Q: What does HSE06 give for RbTlIn2Cl4 (P2/m) (+3.6% (010) biaxial strain)?
A: The theoretical min. direct gap is 2.907 eV.